MnV<sub>5</sub>Nb<sub>2</sub>SiB<sub>4</sub> [No. 103] | r2SCAN (remark: the magnetic order is undecided) | largest atom-resolved magnetic moment: 1.88 μB | magnetic polarization J: 0.04 T | magnitude of the spin polarisation P at the Fermi energy: 30 % | min(E<sub>non</sub>-FM) − E<sub>FM</sub>: 2 meV per magnetic atom
cesium cyanide [No. 160] | diffusion Monte Carlo on cohesion (with LDA's fixed nodes, against r2SCAN) | DMC correction to E<sub>coh</sub>: 0.04 eV atom⁻¹
Be7Sn3Bi2 [P-3m1], no spin | r2SCAN+rVV10 | calculated VBM–CBM gap: 0.0 eV
TcTe<sub>2</sub>O<sub>6</sub> [No. 108] | r2SCAN | volume: 15 Å³ per atom
Li<sub>4</sub>C<sub>3</sub> [No. 12] | r2SCAN | shear modulus μ: 43 GPa | Young's modulus E: 104 GPa
WBi<sub>2</sub>O<sub>7</sub> [No. 3] | r2SCAN+rVV10 | calculated VBM–CBM gap: 1.2 eV
Mn6InSb [P-6m2], (11-20) surface | r2SCAN | WF: 4.0 eV
Mn<sub>2</sub>VC<sub>2</sub> [No. 63] | r2SCAN | total magnetic moment per atom: 0.0 μB per atom
Ge<sub>2</sub>TeS<sub>6</sub> [No. 5] | r2SCAN+rVV10 | formation energy: -0.2 eV atom⁻¹
PtSr<sub>2</sub>H<sub>2</sub>I<sub>2</sub> [No. 164] | r2SCAN+rVV10 | shear modulus μ: 10 GPa | Young's modulus E: 25 GPa
NbTiHf<sub>2</sub>Ge<sub>2</sub> [No. 115] | r2SCAN | total magnetic moment per atom: 0.0 μB per atom
Mg<sub>3</sub>B<sub>2</sub>N<sub>4</sub> [No. 174] | r2SCAN | total magnetic moment per atom: 0.0 μB per atom
FeNaS<sub>2</sub> [No. 122] | HSE06 fit to orders, Monte Carlo (remark: classical, and 1300 K with the quantum factor) | Néel temperature from HSE06 energy mapping: 930 K
AlMn<sub>2</sub>Na<sub>6</sub>O<sub>3</sub>F<sub>7</sub> [No. 156] | r2SCAN+U | crystal density: 3.26 g/cm3 | decomposition energy (negative if stable): 36 meV/atom
Mg3Nb15Sn2 [P-4m2] | r2SCAN | volume: 18 Å³ per atom
IrFe<sub>2</sub>Na<sub>3</sub>As<sub>3</sub> [No. 59] | r2SCAN | compression modulus: 51 GPa